Calculated properties

Crystal, Space group, Case, Theory, Remark, Result
4H-SiC, P63mc, "Ga on Si's site next to O on C's site, 4H polytype, charge 0, spin 1/2, on the hexagonal site of Si and the quasi-cubic site of C, about C1 symmetry", DD-PBE0 on HSE06 geometries, -, combined contribution of all carbon atoms to the net spin magnetisation 0.21 electrons; combined contribution of all gallium atoms to the net spin magnetisation 0.04 electrons; combined contribution of all oxygen atoms to the net spin magnetisation 0.10 electrons; combined contribution of all silicon atoms to the net spin magnetisation 0.66 electrons
the reaction SiH3CH3* → SiH2CH3* + H* on Si-terminated TaSi2(10-12) precovered with 7.9 Br per nm², -, 1.53 nm² cell, harmonic transition-state theory on r2SCAN+rVV10//rev-vdW-DF2, "the same calculation in rev-vdW-DF2 missed its lab check on clean surfaces' barriers; the layer has a lower arrangement that the search missed; the surface itself rearranges; the layer rearranges into a higher form than its reference, and a lower one may exist; may include a further rebuilding of the surface; only an estimate, as no saddle converged", "common logarithm of the reaction probability per surface collision from the gas phase at 300 °C, layer blocking not included -11.5"
gas-phase dissociation Si(allyl)Cl3⁻ → Si(allyl)Cl2⁻ + Cl, -, -, ωB97M-V//ωB97X-D3(BJ), not checked against measurements, D(0 K) 2.73 eV
non-crystalline In–Ga–Zn oxide with [In]:[Ga]:[Zn] = 1:4:1, -, "Ga atom (bonded to 5 O; 3.41 Å from the defect) at interstitial H (charge +1; as a hydroxyl; nearest metals Zn at 2.4 Å, Ga at 2.6 Å, In at 2.7 Å, Ga at 2.9 Å and Ga at 3.3 Å)", LAK on r2SCAN geometries, such values missed their lab check; a learned potential made the glass, ⁷¹Ga quadrupole coupling constant (C_Q) 13.6 MHz